Simulation summary

According to DFT (PBEsol), a neutral Cu vacancy defect in InCuGa2O4 (C2/m) (32-atom cell, from the pure elements) has a formation energy E_f of 0.3 eV.

At the hybrid DFT (HSE06) level, a neutral Hf antisite on the Al site (site 2 of 2) in Hf2ZrRhAu2Al3 (Amm2) (36-atom cell, from the pure elements) (remark: doubtful: it includes the strain energy of another functional's geometry) shows a formation energy E_f of 1.4 eV.

At the DFT (r2SCAN) level, a neutral Mg vacancy defect in MgSc2In (Fm-3m) (32-atom cell, from the pure elements) shows a formation energy E_f of 0.9 eV.

According to r2SCAN+D3(BJ), a neutral F interstitial defect in LiYB4H16 (P-42m) (44-atom cell, from the pure elements) has a formation energy E_f of -0.7 eV.

At the PET-OMat-S (machine-learned potential) level, a neutral F vacancy (site 4 of 4) in GaF3 (Cmcm) (24-atom cell, Ga-rich) shows a formation energy E_f of 1.7 eV.

According to MACE-MPA-0 (machine-learned potential), a neutral Ag vacancy (site 3 of 3) in Ag3CuIn8 (P422) (24-atom cell, from the pure elements) has a formation energy E_f of 0.4 eV.

At the rev-vdW-DF2 level, a neutral Sr vacancy defect in Sr2MgIr3Sb4 (P-4m2) (30-atom cell, from the pure elements) (remark: doubtful: it includes the strain energy of another functional's geometry) shows a formation energy E_f of 3.4 eV.

At the r2SCAN+rVV10 level, a neutral Se vacancy defect (site 1 of 4) in Sc2GeSe4 (R3m) (28-atom cell, from the pure elements) shows a formation energy E_f of 2.7 eV.

According to r2SCAN+rVV10, a neutral O vacancy (site 3 of 4) in GeNO2 (Pm) (32-atom cell, from the pure elements) has a formation energy E_f of 3.8 eV.

According to vdW-DF3-opt2, a neutral Si vacancy defect in LaCu2GeSi (I4mm) (25-atom cell, from the pure elements) (remark: doubtful: it includes the strain energy of another functional's geometry) has a formation energy E_f of 2.4 eV.

According to DFT (LDA), a neutral Sn vacancy defect in Zr2Sn (I4/mcm) (24-atom cell, Zr-rich) (remark: doubtful: it includes the strain energy of another functional's geometry) has a formation energy E_f of 2.0 eV.

According to rMS-RPBEl, a neutral S-on-P antisite in NiPS (Pca21) (24-atom cell, from the pure elements) (remark: doubtful: it includes the strain energy of another functional's geometry) has a formation energy E_f of 0.7 eV.

According to hybrid DFT (HSE06), a neutral I antisite on the Sc site (6-fold site) in Sc7NiI12 (R-3) (40-atom cell, from the pure elements) (remark: doubtful: it includes the strain energy of another functional's geometry) has a formation energy E_f of 2.2 eV.

At the DFT (LDA) level, a neutral Ge vacancy (9-fold site) in Ca3Pt2Ge3 (P21/m) (32-atom cell, from the pure elements) (remark: doubtful: it includes the strain energy of another functional's geometry) shows a formation energy E_f of 2.2 eV.

At the DFT (PBEsol) level, a neutral Zr antisite on the Zn site in Zr2AgZn6 (P6/mmm) (27-atom cell, from the pure elements) shows a formation energy E_f of 1.0 eV.

At the DFT (r2SCAN) level, a neutral Ca self-interstitial in Ca6Ag16N (Im-3m) (46-atom cell, from the pure elements) shows a formation energy E_f of 2.6 eV.

At the r2SCAN+D3(BJ) level, a neutral Bi vacancy defect (site 2 of 3) in Bi3SbSTe5 (Cm) (30-atom cell, from the pure elements) shows a formation energy E_f of 2.6 eV.

According to vdW-DF3-opt2, a neutral Ag antisite on the Te site (site 1 of 2) in La5AgTe8 (I-4) (28-atom cell, from the pure elements) (remark: doubtful: it includes the strain energy of another functional's geometry) has a formation energy E_f of 2.4 eV.

According to OFR2, a neutral O vacancy defect (site 7 of 8) in Sc2GeO5 (C2/c) (48-atom cell, from the pure elements) (remark: doubtful: it includes the strain energy of another functional's geometry) has a formation energy E_f of 6.7 eV.

At the hybrid DFT (HSE06) level, a neutral C vacancy defect (next to 6 Nb) in Nb3TiC2Sn2 (P3m1) (32-atom cell, from the pure elements) (remark: doubtful: it includes the strain energy of another functional's geometry) shows a formation energy E_f of 2.3 eV.

According to PET-MAD-S 1.6 (machine-learned potential), a neutral Pt antisite on the Nb site in Nb3Mo3PtAl (R3) (32-atom cell, from the pure elements) has a formation energy E_f of 0.3 eV.

At the DFT (r2SCAN) level, a neutral vanadium antisite on the Sb site in Hf6VSb2 (P31m) (27-atom cell, from the pure elements) shows a formation energy E_f of 3.0 eV.

According to r2SCAN+rVV10+SOC, a neutral H interstitial in Zn4Se3Te (Pmm2) (32-atom cell, from the pure elements) has a formation energy E_f of 2.4 eV.

According to WC, a neutral Li vacancy defect (6-fold site) in Li4CdP2 (R-3m) (28-atom cell, from the pure elements) (remark: doubtful: it includes the strain energy of another functional's geometry) has a formation energy E_f of 2.0 eV.

In the lab, C (graphite, P63/mmc) shows a vacancy formation energy of 7 eV (experimental estimate). According to TM, the neutral vacancy in simple hexagonal graphite (carbon) (72-atom cell, from the pure elements) (remark: doubtful: it includes the strain energy of another functional's geometry) has a formation energy E_f of 8.1 eV.

At the hybrid DFT (HSE06) level, a neutral Mo vacancy defect (next to 8 Mo) in V3Mo5 (Im-3m) (32-atom cell, Mo-rich) (remark: doubtful: it includes the strain energy of another functional's geometry) shows a formation energy E_f of 4.3 eV.

At the DFT (PBEsol) level, a neutral Mg vacancy defect (6-fold site) in Mg5PdZn2 (Fmmm) (32-atom cell, from the pure elements) shows a formation energy E_f of 0.6 eV.

At the r2SCAN+rVV10 level, a neutral Cr vacancy defect in CrAsSe (P2_13) (24-atom cell, from the pure elements) shows a formation energy E_f of 3.5 eV.

According to DFT (PBEsol), a neutral Te self-interstitial in Y6RhTe2 (P31m) (27-atom cell, from the pure elements) has a formation energy E_f of 0.2 eV.

According to DFT (r2SCAN), a neutral Sc antisite on the Y site in YScAgIn (F-43m) (32-atom cell, from the pure elements) has a formation energy E_f of 0.1 eV.

At the DFT (r2SCAN) level, a neutral Rh self-interstitial in Mg3Ir2RhSn3 (P-62m) (27-atom cell, from the pure elements) shows a formation energy E_f of 1.8 eV.

According to PET-OMat-S (machine-learned potential), a neutral Zr vacancy (site 2 of 2) in HfZr3Co4 (Pmmm) (32-atom cell, from the pure elements) has a formation energy E_f of 1.6 eV.